Calculated properties

Crystal, Space group, Case, Method, Remark, Result
NiPtFeMn, Pmm2, -1.5% biaxial strain in the (001) plane, LDA, -, density of states within about 0.4 eV of the Fermi energy 1.081 states/eV per atom; maximum local spin moment 3.274 μB
Pt2CoMn, Pmmm, -2.4% uniaxial strain along [100], PBEsol, -, density of states within about 0.4 eV of the Fermi energy 1.000 states/eV per atom; maximum local spin moment 3.273 μB; total energy per atom referenced to zero strain 8.921 meV atom⁻¹; applied uniaxial stress (σ > 0 for tension) -9.194 GPa
Ti5HfC3N3, Pm, +1.5% shear strain between [001] and [010], PW91, -, density of states within about 0.4 eV of the Fermi energy 0.323 states/eV per atom
NbSi3C4, P3m1, -, r2SCAN, -, density of states within about 0.4 eV of the Fermi energy 0.144 states/eV per atom
SnGa2Co6Mn3, P-3m1, on the lattice of Mn3Co6Ga2Ge, PBE, -, density of states within about 0.4 eV of the Fermi energy 0.475 states/eV per atom; maximum local spin moment 3.052 μB
ordered Hf0.5Zr0.5MoO4, C222, -, PBE, -, density of states within about 0.4 eV of the Fermi energy 0.342 states/eV per atom; electron spin polarization in an energy window around EF 73.63 %; maximum local spin moment 1.412 μB
MnFeAgO4, Imma, -, PBE, not the ground state, density of states within about 0.4 eV of the Fermi energy 0.513 states/eV per atom; electron spin polarization in an energy window around EF -10.08 %; maximum local spin moment 3.594 μB
Zn4Ca3As4, Immm, at 10 GPa, PBE, -, density of states within about 0.4 eV of the Fermi energy 0.166 states/eV per atom
Cu2CdO3, P3m1, +1.6% biaxial strain in the (0001) plane, PBEsol, -, density of states within about 0.4 eV of the Fermi energy 0.782 states/eV per atom; electron spin polarization in an energy window around EF -11.63 %; maximum local spin moment 0.259 μB; total energy per atom referenced to zero strain 3.107 meV atom⁻¹; half-trace of the in-plane stress tensor (compression negative) 2.639 GPa
simple cubic Sb, -, started as R-3m, r²SCAN+D3(BJ), doubtful, density of states within about 0.4 eV of the Fermi energy 0.442 states/eV per atom
W3NbS8, P-6m2, -, RPBE, doubtful, density of states within about 0.4 eV of the Fermi energy 0.185 states/eV per atom
AgSbOTe, P3m1, at 6 GPa, PBE+D3(BJ), doubtful, density of states within about 0.4 eV of the Fermi energy 0.409 states/eV per atom
TaTi2SnSe8, P2/m, at 2 GPa, r2SCAN, doubtful, density of states within about 0.4 eV of the Fermi energy 0.298 states/eV per atom
NiMn, Amm2, -, r2SCAN, "doubtful: the average over energy may be far from the value at the Fermi level itself, and can even change the other way", density of states within about 0.4 eV of the Fermi energy 0.880 states/eV per atom
ordered Mg0.5Cd0.5Ni2O4, F-43m, -, PBE, -, density of states within about 0.4 eV of the Fermi energy 0.496 states/eV per atom; electron spin polarization in an energy window around EF 83.47 %; maximum local spin moment 0.752 μB
HfWZrC3, P-3m1, at 15 GPa, PBE, -, density of states within about 0.4 eV of the Fermi energy 0.250 states/eV per atom
NbMo3, P2/m, -, r2SCAN, -, density of states within about 0.4 eV of the Fermi energy 0.471 states/eV per atom
PdBi, Cmc2_1, +0.8% biaxial strain in the (100) plane, PBEsol, -, density of states within about 0.4 eV of the Fermi energy 0.452 states/eV per atom; total energy per atom referenced to zero strain 0.591 meV atom⁻¹; half-trace of the in-plane stress tensor (compression negative) 0.612 GPa
CoMnP, Pnma, -, optB86b-vdW, -, density of states within about 0.4 eV of the Fermi energy 0.623 states/eV per atom; electron spin polarization in an energy window around EF -12.87 %; maximum local spin moment 2.376 μB
W3TaS6Te2, P3m1, +1.5% uniaxial strain along [1-100], r2SCAN, doubtful, density of states within about 0.4 eV of the Fermi energy 0.232 states/eV per atom
Ta3WO8, Pmmm, +0.8% uniaxial strain along [100], LAK, -, density of states within about 0.4 eV of the Fermi energy 0.407 states/eV per atom
Pd4Ni4Ge3Si5, Pm, -, PBE, -, density of states within about 0.4 eV of the Fermi energy 0.282 states/eV per atom
Pt2SSe3, P2/m, -, PBE+D3(BJ), -, density of states within about 0.4 eV of the Fermi energy 0.222 states/eV per atom; ΔE relative to the P21/m configuration 0.841 meV atom⁻¹
ordered Ta0.375Nb0.625N, Imm2, +1.2% uniaxial strain along [001], PBE, -, density of states within about 0.4 eV of the Fermi energy 0.198 states/eV per atom; total energy per atom referenced to zero strain 2.326 meV atom⁻¹; applied uniaxial stress (σ > 0 for tension) 5.871 GPa